Relaxed structures from a DFT study of an ordered monolayer of the alkyne C8H6 (R-C≡CH → RCC* + ½ H2, R = phenyl) on bare Rh(111)

They can include metastable forms, forms that only their symmetry keeps from distorting, and reference structures, such as a clean host or a free molecule. Many lattices were held, and may come from another functional. Learned potentials proposed many of the starting structures, and made any amorphous part.

A slab (16 C, 10 H and 28 Rh atoms), relaxed in rev-vdW-DF2 with the first 14 atoms held:
54
Lattice="-6.6964 -6.9591 0 4.0178 -2.3197 0 0 0 30" pbc="T T F"
Rh -2.678 -7.732 1
Rh -4.018 -5.413 1
Rh -1.339 -5.413 1
Rh -2.679 -3.093 1
Rh 0 -3.093 1
Rh 2.679 -3.093 1
Rh 1.339 -0.773 1
Rh -5.357 -6.186 3.187
Rh -2.678 -6.186 3.187
Rh 0 -6.186 3.187
Rh -1.339 -3.866 3.187
Rh 1.339 -3.866 3.187
Rh 0 -1.546 3.187
Rh 2.679 -1.546 3.187
Rh -2.692 -9.26 5.339
Rh -0.025 -4.636 5.338
Rh -1.34 -6.96 5.375
Rh -4.032 -6.942 5.356
Rh -2.701 -4.637 5.356
Rh -1.328 -2.307 5.386
Rh 1.334 -2.336 5.387
Rh -2.61 -7.767 7.519
Rh -1.273 -5.453 7.518
Rh -2.701 -2.932 7.531
Rh 1.19 -0.832 7.533
Rh -0.089 -3.106 7.784
Rh 2.649 -3.01 7.783
Rh -3.944 -5.452 7.966
C -4.112 -7.256 8.788
C -2.464 -4.404 8.788
C -3.649 -8.493 9.279
C -1.16 -4.197 9.28
H 1.374 -3.929 10.301
H 0.066 -1.547 10.288
C -3.243 -8.788 10.649
C -0.702 -4.424 10.647
C 0.634 -4.238 11.048
C -0.055 -0.761 11.042
H -3.839 -6.829 11.333
H -2.694 -4.925 11.314
C -3.41 -7.788 11.631
C -1.651 -4.813 11.618
C 1.007 -4.444 12.372
C 0.285 -0.996 12.37
H 2.046 -4.297 12.666
H 0.68 -1.972 12.658
C -1.271 -5.015 12.941
C -3.072 -8.032 12.959
C -6.578 -6.956 13.334
C 0.059 -4.833 13.324
H -3.233 -7.255 13.709
H -2.022 -5.295 13.683
H -6.314 -7.152 14.377
H 0.36 -4.988 14.363

A slab (16 C, 10 H and 28 Rh atoms), relaxed in rev-vdW-DF2 with the first 14 atoms held:
54
Lattice="-6.6964 -6.9591 0 4.0178 -2.3197 0 0 0 30" pbc="T T F"
Rh -2.678 -7.732 1
Rh -4.018 -5.413 1
Rh -1.339 -5.413 1
Rh -2.679 -3.093 1
Rh 0 -3.093 1
Rh 2.679 -3.093 1
Rh 1.339 -0.773 1
Rh -5.357 -6.186 3.187
Rh -2.678 -6.186 3.187
Rh 0 -6.186 3.187
Rh -1.339 -3.866 3.187
Rh 1.339 -3.866 3.187
Rh 0 -1.546 3.187
Rh 2.679 -1.546 3.187
Rh -4.031 -6.948 5.322
Rh -2.692 -9.266 5.359
Rh -1.332 -6.944 5.397
Rh -2.679 -4.657 5.384
Rh -0.003 -4.634 5.361
Rh -1.346 -2.291 5.358
Rh 1.345 -2.324 5.364
Rh -2.643 -7.759 7.524
Rh 1.252 -0.831 7.513
Rh -2.78 -3.149 7.562
Rh 0.03 -3.115 7.561
Rh -4.052 -5.456 7.685
Rh -1.341 -5.377 7.676
Rh 2.68 -3.02 8.095
C -4.107 -7.131 8.776
C -1.421 -2.518 8.847
C -1.141 -3.836 9.251
C -3.603 -8.31 9.373
H -0.284 -6.306 10.101
C -0.914 -4.299 10.62
H 0.226 -1.207 10.566
C -3.153 -8.454 10.755
C -0.457 -5.598 10.921
H -3.726 -6.433 11.244
C 0.066 -0.373 11.255
H -1.557 -2.417 11.468
C -3.316 -7.366 11.638
C -1.157 -3.408 11.687
C -0.216 -5.972 12.238
H -3.873 -4.658 12.456
C 0.393 -0.493 12.601
C -2.985 -7.489 12.983
C -0.906 -3.787 13.003
H 0.814 -1.431 12.97
C -0.428 -5.069 13.283
C -2.479 -8.696 13.474
H -3.127 -6.64 13.657
H -1.1 -3.079 13.813
H -0.228 -5.37 14.316
H -2.223 -8.795 14.532

A slab (16 C, 10 H and 28 Rh atoms), relaxed in rev-vdW-DF2 with the first 14 atoms held:
54
Lattice="-6.6964 -6.9591 0 4.0178 -2.3197 0 0 0 30" pbc="T T F"
Rh -2.678 -7.732 1
Rh -4.018 -5.413 1
Rh -1.339 -5.413 1
Rh -2.679 -3.093 1
Rh 0 -3.093 1
Rh 2.679 -3.093 1
Rh 1.339 -0.773 1
Rh -5.357 -6.186 3.187
Rh -2.678 -6.186 3.187
Rh 0 -6.186 3.187
Rh -1.339 -3.866 3.187
Rh 1.339 -3.866 3.187
Rh 0 -1.546 3.187
Rh 2.679 -1.546 3.187
Rh -1.326 -6.964 5.35
Rh -4.02 -6.945 5.349
Rh -1.342 -2.333 5.336
Rh -2.689 -4.649 5.399
Rh -0.005 -4.648 5.38
Rh 1.34 -2.327 5.37
Rh 0.002 -0.007 5.351
Rh -2.735 -7.759 7.526
Rh -5.356 -7.708 7.504
Rh -1.336 -5.368 7.579
Rh -2.694 -3.073 7.612
Rh 0.007 -3.082 7.602
Rh 2.667 -3.003 7.634
Rh -3.985 -5.422 8.013
C -1.578 -6.937 8.87
C -1.307 -2.376 8.892
C -2.411 -5.928 9.386
C 2.542 -3.54 9.57
H 1.753 -1.018 10.122
H -3.301 -3.556 10.474
C -2.511 -5.542 10.794
C 2.386 -2.956 10.861
C 1.956 -1.619 11.018
C -2.995 -4.293 11.223
H -1.782 -7.467 11.428
C -2.143 -6.493 11.767
H -0.98 -2.424 11.892
C -1.345 -1.403 12.014
C 1.79 -1.083 12.287
H -5.244 -7.01 12.401
C -3.087 -4.006 12.582
H 0.55 -5.354 12.899
C -2.252 -6.207 13.124
C 2.501 -3.175 13.28
C 2.053 -1.858 13.422
C -2.719 -4.958 13.538
H -1.966 -6.962 13.861
H -1.291 -1.459 14.163
H 1.917 -1.428 14.418
H -2.808 -4.728 14.603

A slab (16 C, 10 H and 32 Rh atoms), relaxed in rev-vdW-DF2 with the first 16 atoms held:
58
Lattice="-8.0357 4.6394 0 -2.6785 -4.6394 0 0 0 30" pbc="T T F"
Rh -2.679 -3.093 1
Rh -6.696 -0.773 1
Rh -4.018 -0.773 1
Rh -1.339 -0.773 1
Rh -8.036 1.546 1
Rh -5.357 1.546 1
Rh -2.679 1.546 1
Rh -6.696 3.866 1
Rh -5.357 -1.546 3.187
Rh -2.679 -1.547 3.187
Rh -9.375 0.773 3.187
Rh -6.696 0.773 3.187
Rh -4.018 0.773 3.187
Rh -1.339 0.773 3.187
Rh -8.036 3.093 3.187
Rh -5.357 3.093 3.187
Rh -6.69 -2.301 5.362
Rh -4.001 -2.337 5.355
Rh -1.352 -2.334 5.362
Rh -10.711 0 5.368
Rh -8.012 -0.006 5.355
Rh -5.355 -0.002 5.369
Rh -2.668 -0.009 5.355
Rh -6.683 2.315 5.355
Rh -1.378 -0.794 7.524
Rh -2.748 1.517 7.548
Rh -8.044 1.622 7.547
Rh -5.358 1.592 7.523
Rh -4.029 -0.704 7.568
Rh -6.762 3.843 7.568
Rh -2.69 -3.117 8.002
Rh -6.68 -0.749 8.005
C -4.288 -2.258 8.885
C -8.224 0.203 8.884
C -5.037 -1.166 9.364
C -9.545 0.311 9.362
H -1.3 -0.625 10.111
H -5.448 1.445 10.097
C -5.069 -0.6 10.712
C -10.049 0.07 10.713
C -5.298 0.768 10.95
C -0.636 -0.41 10.959
H -4.7 -2.525 11.636
H -8.195 0.721 11.624
C -4.874 -1.459 11.813
C -9.205 0.343 11.809
C -5.321 1.269 12.248
C -1.079 -0.62 12.261
H -2.087 -1.004 12.432
H -5.487 2.337 12.411
C -4.921 -0.958 13.113
C -9.661 0.153 13.112
C -0.238 -0.331 13.344
C -5.141 0.405 13.335
H -4.781 -1.639 13.957
H -8.999 0.384 13.951
H -0.593 -0.484 14.366
H -5.173 0.797 14.355

A slab (16 C, 10 H and 32 Rh atoms), relaxed in rev-vdW-DF2 with the first 16 atoms held:
58
Lattice="-5.3571 -9.2788 0 4.0178 -2.3197 0 0 0 30" pbc="T T F"
Rh -1.339 -10.052 1
Rh -2.679 -7.732 1
Rh 0 -7.732 1
Rh -1.339 -5.413 1
Rh 1.339 -5.413 1
Rh 0 -3.093 1
Rh 2.679 -3.093 1
Rh 1.339 -0.773 1
Rh -4.018 -8.505 3.187
Rh -1.339 -8.505 3.187
Rh -2.679 -6.186 3.187
Rh 0 -6.186 3.187
Rh -1.339 -3.866 3.187
Rh 1.339 -3.866 3.187
Rh 0 -1.546 3.187
Rh 2.679 -1.546 3.187
Rh -2.675 -4.646 5.33
Rh 0.003 -0.007 5.33
Rh -2.686 -9.29 5.381
Rh -4.012 -6.973 5.372
Rh -1.341 -6.98 5.37
Rh -0.007 -4.65 5.381
Rh -1.333 -2.334 5.372
Rh 1.338 -2.341 5.371
Rh -2.653 -7.755 7.548
Rh 0.027 -3.116 7.546
Rh -1.349 -10.017 7.594
Rh -0.017 -7.784 7.621
Rh -1.317 -5.442 7.607
Rh 1.331 -5.377 7.595
Rh 2.662 -3.144 7.621
Rh 1.361 -0.801 7.609
C -1.333 -11.448 8.853
C 1.348 -6.812 8.851
C -2.655 -5.788 9.295
C 0.025 -1.145 9.297
H -2.377 -8.437 10.004
H 0.298 -3.797 9.997
C -2.685 -6.381 10.623
C -0.001 -1.742 10.624
C 0.139 -3.124 10.85
C -2.542 -7.761 10.854
H 1.041 -6.769 11.545
H -1.623 -11.411 11.554
C -2.875 -5.522 11.727
C -0.184 -0.887 11.732
C -2.6 -8.268 12.15
C 0.082 -3.635 12.143
H -2.494 -9.343 12.314
H 0.185 -4.711 12.304
C -2.93 -6.034 13.02
C -0.235 -1.404 13.023
C -2.796 -7.409 13.236
C -0.105 -2.78 13.234
H -3.082 -5.356 13.863
H -0.379 -0.728 13.869
H -0.148 -3.186 14.248
H -2.841 -7.812 14.251

A slab (32 Rh atoms), relaxed in rev-vdW-DF2 with the first 16 atoms held:
32
Lattice="-5.3571 -9.2788 0 4.0178 -2.3197 0 0 0 30" pbc="T T F"
Rh -1.339 -10.052 1
Rh -2.678 -7.732 1
Rh 0 -7.732 1
Rh -1.339 -5.413 1
Rh 1.339 -5.413 1
Rh 0 -3.093 1
Rh 2.679 -3.093 1
Rh 1.339 -0.773 1
Rh -4.018 -8.506 3.187
Rh -1.339 -8.506 3.187
Rh -2.678 -6.186 3.187
Rh 0 -6.186 3.187
Rh -1.339 -3.866 3.187
Rh 1.339 -3.866 3.187
Rh 0 -1.546 3.187
Rh 2.679 -1.546 3.187
Rh -2.672 -9.282 5.355
Rh -4.011 -6.962 5.356
Rh -1.333 -6.962 5.355
Rh -2.672 -4.643 5.356
Rh 0.006 -4.642 5.356
Rh -1.333 -2.323 5.355
Rh 1.346 -2.323 5.356
Rh 0.007 -0.003 5.355
Rh -1.33 -10.057 7.524
Rh -2.669 -7.737 7.524
Rh 0.009 -7.737 7.524
Rh -1.33 -5.417 7.524
Rh 1.349 -5.417 7.524
Rh 0.009 -3.098 7.524
Rh 2.688 -3.098 7.524
Rh 1.348 -0.778 7.524

A slab (16 C, 10 H and 32 Rh atoms), relaxed in rev-vdW-DF2 with the first 16 atoms held:
58
Lattice="-9.3749 2.3197 0 -2.6785 -4.6394 0 0 0 30" pbc="T T F"
Rh -8.036 -3.093 1
Rh -5.357 -3.093 1
Rh -2.679 -3.093 1
Rh -9.375 -0.773 1
Rh -6.696 -0.773 1
Rh -4.018 -0.773 1
Rh -1.339 -0.773 1
Rh -8.036 1.546 1
Rh -4.018 -3.866 3.187
Rh -10.714 -1.547 3.187
Rh -8.036 -1.546 3.187
Rh -5.357 -1.547 3.187
Rh -2.679 -1.547 3.187
Rh -9.375 0.773 3.187
Rh -6.696 0.773 3.187
Rh -4.018 0.773 3.187
Rh -9.375 -2.33 5.329
Rh -2.678 -0.005 5.333
Rh -6.704 -2.326 5.382
Rh -4.01 -2.334 5.361
Rh -10.722 -0.02 5.37
Rh -8.036 -0.015 5.369
Rh -5.361 -0.025 5.367
Rh -9.376 2.301 5.399
Rh -2.686 -3.109 7.517
Rh -8.002 -3.125 7.584
Rh -5.368 -3.038 7.592
Rh -9.38 -0.775 7.617
Rh -6.675 -0.769 7.57
Rh -4.02 -0.816 7.628
Rh -8.089 1.493 7.619
Rh -1.321 -0.818 7.654
C -9.38 -2.25 8.835
C -2.662 0.209 8.879
C -2.71 -1.075 9.333
C -6.649 1.078 9.263
H -2.6 -3.737 10.03
H -6.402 -1.559 10.018
C -6.623 0.515 10.609
C -2.794 -1.672 10.655
C -2.731 -3.058 10.882
C -6.501 -0.864 10.861
H -9.487 -2.168 11.51
H -3.015 0.267 11.577
C -6.724 1.4 11.703
C -2.96 -0.809 11.759
C -2.829 -3.566 12.175
C -6.495 -1.343 12.168
H -0.103 -0.006 12.334
H -6.397 -2.415 12.351
C -3.049 -1.32 13.049
C -6.723 0.913 13.008
C -6.61 -0.46 13.245
C -2.984 -2.7 13.263
H -6.808 1.613 13.843
H -3.178 -0.637 13.893
H -3.057 -3.103 14.276
H -6.604 -0.842 14.269

A slab (8 C, 5 H and 20 Rh atoms), relaxed in rev-vdW-DF2 with the first 10 atoms held:
33
Lattice="-5.3571 -4.6394 0 4.0178 -2.3197 0 0 0 30" pbc="T T F"
Rh -1.339 -5.413 1
Rh -2.679 -3.093 1
Rh 0 -3.093 1
Rh 2.679 -3.093 1
Rh 1.339 -0.773 1
Rh -4.018 -3.866 3.187
Rh -1.339 -3.866 3.187
Rh 1.339 -3.866 3.187
Rh 0 -1.547 3.187
Rh 2.679 -1.547 3.187
Rh 0.003 -4.646 5.328
Rh -2.676 -4.655 5.372
Rh -1.339 -2.336 5.377
Rh 1.34 -2.324 5.37
Rh 0.003 -0.013 5.359
Rh 2.683 -3.102 7.528
Rh -1.362 -5.461 7.618
Rh -2.662 -3.115 7.59
Rh -0.005 -3.04 7.618
Rh 1.354 -0.814 7.561
C 0.027 -4.483 8.878
C -0.075 -5.786 9.262
H -0.311 -0.88 10.094
C -3.903 -4.314 10.428
C 0.573 -0.731 10.724
H -2.086 -3.294 11.008
C -2.779 -4.102 11.256
C 0.821 -1.568 11.811
H 0.135 -2.393 12.024
C -2.543 -4.941 12.34
C 1.941 -1.36 12.618
H -1.66 -4.784 12.965
H 2.143 -2.026 13.46

A slab (8 C, 5 H and 20 Rh atoms), relaxed in rev-vdW-DF2 with the first 10 atoms held:
33
Lattice="-5.3571 -4.6394 0 4.0178 -2.3197 0 0 0 30" pbc="T T F"
Rh -1.339 -5.413 1
Rh -2.679 -3.093 1
Rh 0 -3.093 1
Rh 2.679 -3.093 1
Rh 1.339 -0.773 1
Rh -4.018 -3.866 3.187
Rh -1.339 -3.866 3.187
Rh 1.339 -3.866 3.187
Rh 0 -1.547 3.187
Rh 2.679 -1.547 3.187
Rh -1.33 -2.322 5.339
Rh -1.335 -6.942 5.371
Rh -2.662 -4.642 5.353
Rh -0.006 -4.648 5.369
Rh 1.345 -2.318 5.36
Rh 0 -3.073 7.529
Rh 2.63 -3.123 7.527
Rh -2.678 -3.031 7.551
Rh 1.264 -0.8 7.557
Rh -1.341 -5.434 8.041
C -2.883 -4.444 8.887
C -4.205 -4.352 9.37
H 2.685 -2.969 10.016
C -4.71 -4.718 10.692
C -0.658 -0.571 10.881
H -2.841 -4.226 11.665
C -3.858 -4.603 11.809
C -1.092 -0.968 12.141
H 1.912 -3.678 12.265
C -4.305 -4.977 13.074
C -0.239 -0.848 13.244
H -3.634 -4.889 13.932
H -0.581 -1.151 14.236

A slab (8 C, 5 H and 20 Rh atoms), relaxed in rev-vdW-DF2 with the first 10 atoms held:
33
Lattice="-5.3571 -4.6394 0 4.0178 -2.3197 0 0 0 30" pbc="T T F"
Rh -1.339 -5.413 1
Rh -2.679 -3.093 1
Rh 0 -3.093 1
Rh 2.679 -3.093 1
Rh 1.339 -0.773 1
Rh -4.018 -3.866 3.187
Rh -1.339 -3.866 3.187
Rh 1.339 -3.866 3.187
Rh 0 -1.547 3.187
Rh 2.679 -1.547 3.187
Rh -1.335 -2.317 5.343
Rh -2.68 -4.63 5.367
Rh 0.004 -4.631 5.384
Rh 1.341 -2.316 5.357
Rh 4.015 -2.317 5.355
Rh -4.013 -5.403 7.525
Rh -1.374 -5.436 7.528
Rh -2.755 -3.125 7.649
Rh -0.001 -3.091 7.622
Rh 2.67 -3.04 7.602
C -1.265 -2.248 8.88
C -2.398 -2.575 9.548
H -0.816 -5.856 10.164
C 0.97 -4.822 10.816
C -0.324 -5.354 11.006
H -1.396 -1.457 11.751
C 1.616 -4.179 11.899
C -0.961 -5.231 12.235
H -1.972 -5.627 12.364
C 0.969 -4.059 13.123
C -0.321 -4.578 13.295
H 1.469 -3.554 13.953
H -0.83 -4.468 14.255
